{"compound": "Mg2Ga3Al2", "space_group": "P-1", "method": "DFT-r2SCAN", "elastic constant (C11) [GPa]": 76.2, "elastic constant (C12) [GPa]": 51.7, "elastic constant (C13) [GPa]": 49.6, "elastic constant (C22) [GPa]": 76.3, "elastic constant (C23) [GPa]": 57.5, "elastic constant (C33) [GPa]": 72.0}
{"compound": "triclinic Hg2CdO2(SeO4)", "space_group": "P-1", "method": "DFT-r2SCAN", "elastic constant (C44) [GPa]": 12.0, "elastic constant (C55) [GPa]": 9.1, "elastic constant (C66) [GPa]": 20.7, "elastic constant (C14) [GPa]": -5.4, "elastic constant (C15) [GPa]": 2.3, "elastic constant (C16) [GPa]": -5.3}
{"compound": "HfFe6Ge6-type LuV6Sn6", "method": "DFT-r2SCAN", "elastic constant (C11) [GPa]": 255, "elastic constant (C12) [GPa]": 76.2, "elastic constant (C13) [GPa]": 59.6, "elastic constant (C33) [GPa]": 267, "elastic constant (C44) [GPa]": 77.8}
{"compound": "monoclinic Ba5Sr7", "space_group": "C2/m", "method": "DFT-r2SCAN", "elastic constant (C44) [GPa]": 2.1, "elastic constant (C55) [GPa]": 10.8, "elastic constant (C66) [GPa]": 10.6, "elastic constant (C15) [GPa]": 0.1, "elastic constant (C25) [GPa]": 0.1, "elastic constant (C35) [GPa]": -0.1}
{"compound": "tetragonal Ti5PdPt2", "space_group": "P-4m2", "method": "DFT-r2SCAN", "elastic constant (C11) [GPa]": 291, "elastic constant (C12) [GPa]": 115, "elastic constant (C13) [GPa]": 115, "elastic constant (C33) [GPa]": 334, "elastic constant (C44) [GPa]": 66.4, "elastic constant (C66) [GPa]": 60.5}
{"compound": "BaY4In5", "space_group": "P4/mmm", "method": "DFT-r2SCAN", "elastic constant (C11) [GPa]": 57.2, "elastic constant (C12) [GPa]": 50.0, "elastic constant (C13) [GPa]": 42.6, "elastic constant (C33) [GPa]": 72.3, "elastic constant (C44) [GPa]": 40.9, "elastic constant (C66) [GPa]": 44.0}
{"compound": "monoclinic BaAg2PdF6", "space_group": "C2/m", "method": "DFT-r2SCAN", "elastic constant (C46) [GPa]": -6.2}
{"compound": "CaRu2SiAs", "space_group": "I4mm", "method": "DFT-r2SCAN", "elastic constant (C11) [GPa]": 242, "elastic constant (C12) [GPa]": 95.9, "elastic constant (C13) [GPa]": 72.1, "elastic constant (C33) [GPa]": 151, "elastic constant (C44) [GPa]": 61.9, "elastic constant (C66) [GPa]": 112}
{"compound": "rhombohedral MnAuS2", "space_group": "R-3m", "method": "DFT-r2SCAN", "elastic constant (C11) [GPa]": 76.3, "elastic constant (C12) [GPa]": 40.8, "elastic constant (C13) [GPa]": 60.0, "elastic constant (C33) [GPa]": 285, "elastic constant (C44) [GPa]": 6.0, "elastic constant (C14) [GPa]": 9.6}
{"compound": "half-Heusler NbCoGe", "method": "DFT-r2SCAN", "elastic constant (C11) [GPa]": 341, "elastic constant (C12) [GPa]": 122, "elastic constant (C44) [GPa]": 107}
{"compound": "CaAu8Zn2", "space_group": "C2/m", "method": "DFT-r2SCAN", "elastic constant (C46) [GPa]": 8.1}
{"compound": "cubic Y4Rh7Sn6", "space_group": "Im-3m", "method": "DFT-r2SCAN", "elastic constant (C11) [GPa]": 215, "elastic constant (C12) [GPa]": 83.1, "elastic constant (C44) [GPa]": 76.4}
{"compound": "tetragonal AgCuCdSnSe4", "space_group": "I-4", "method": "r2SCAN+rVV10", "elastic constant (C11) [GPa]": 68.3, "elastic constant (C12) [GPa]": 50.8, "elastic constant (C13) [GPa]": 51.7, "elastic constant (C33) [GPa]": 76.1, "elastic constant (C44) [GPa]": 21.3, "elastic constant (C66) [GPa]": 25.2}
{"compound": "NbRhPt4", "space_group": "C2/m", "method": "DFT-r2SCAN", "elastic constant (C44) [GPa]": 102, "elastic constant (C55) [GPa]": 92.3, "elastic constant (C66) [GPa]": 111, "elastic constant (C15) [GPa]": 26.0, "elastic constant (C25) [GPa]": -34.7, "elastic constant (C35) [GPa]": 2.0}
{"compound": "Ag2AuAsTe4", "space_group": "P2/m", "method": "r2SCAN+rVV10", "elastic constant (C11) [GPa]": 64.6, "elastic constant (C12) [GPa]": 36.2, "elastic constant (C13) [GPa]": 36.9, "elastic constant (C22) [GPa]": 114, "elastic constant (C23) [GPa]": 45.0, "elastic constant (C33) [GPa]": 68.7}
{"compound": "triclinic CoMnS3", "space_group": "P-1", "method": "DFT-r2SCAN", "elastic constant (C11) [GPa]": 147, "elastic constant (C12) [GPa]": 44.6, "elastic constant (C13) [GPa]": 33.2, "elastic constant (C22) [GPa]": 148, "elastic constant (C23) [GPa]": 36.1, "elastic constant (C33) [GPa]": 94.4}
{"compound": "trigonal RbScSnCl6", "space_group": "P312", "method": "r2SCAN+rVV10", "elastic constant (C11) [GPa]": 31.4, "elastic constant (C12) [GPa]": 28.5, "elastic constant (C13) [GPa]": 12.6, "elastic constant (C33) [GPa]": 12.1, "elastic constant (C44) [GPa]": 8.4, "elastic constant (C15) [GPa]": 3.1}
{"compound": "rhombohedral Hf2MoAl3", "space_group": "R-3m", "method": "DFT-r2SCAN", "elastic constant (C11) [GPa]": 268, "elastic constant (C12) [GPa]": 79.4, "elastic constant (C13) [GPa]": 88.2, "elastic constant (C33) [GPa]": 280, "elastic constant (C44) [GPa]": 113, "elastic constant (C14) [GPa]": 14.7}
{"compound": "hexagonal ZnTe", "space_group": "P6_3mc", "method": "r2SCAN+rVV10", "elastic constant (C11) [GPa]": 88.2, "elastic constant (C12) [GPa]": 38.7, "elastic constant (C13) [GPa]": 29.2, "elastic constant (C33) [GPa]": 99.5, "elastic constant (C44) [GPa]": 21.4}
{"compound": "monoclinic K3GaSe3", "space_group": "P2_1/c", "method": "r2SCAN+rVV10", "elastic constant (C11) [GPa]": 35.6, "elastic constant (C12) [GPa]": 9.2, "elastic constant (C13) [GPa]": 18.8, "elastic constant (C22) [GPa]": 25.7, "elastic constant (C23) [GPa]": 13.2, "elastic constant (C33) [GPa]": 40.6}
{"compound": "Mg2Rh4GaGe", "space_group": "P4/mmm", "method": "DFT-r2SCAN", "elastic constant (C11) [GPa]": 306, "elastic constant (C12) [GPa]": 114, "elastic constant (C13) [GPa]": 119, "elastic constant (C33) [GPa]": 299, "elastic constant (C44) [GPa]": 94.6, "elastic constant (C66) [GPa]": 90.6}
{"compound": "EuIrSn2", "space_group": "Cmcm", "method": "DFT-r2SCAN", "elastic constant (C44) [GPa]": 39.0, "elastic constant (C55) [GPa]": 76.0, "elastic constant (C66) [GPa]": 38.3}
{"compound": "orthorhombic Sr2Au3Al", "space_group": "Pmm2", "method": "DFT-r2SCAN", "elastic constant (C11) [GPa]": 53.4, "elastic constant (C12) [GPa]": 41.5, "elastic constant (C13) [GPa]": 36.8, "elastic constant (C22) [GPa]": 101, "elastic constant (C23) [GPa]": 66.7, "elastic constant (C33) [GPa]": 102}
{"compound": "monoclinic Ca5VO6", "space_group": "C2/m", "method": "r2SCAN+U", "elastic constant (C46) [GPa]": 10.1}